First-principles data

- Li2H6PtO6 (P-3, no. 147), ε_biax = -2.25% in the (0001) plane: HSE06+D3 computed lowest direct bandgap 4.644 eV, strain energy per atom 3.778 meV atom⁻¹, average in-plane stress (σxx + σyy)/2 (tensile > 0) -3.212 GPa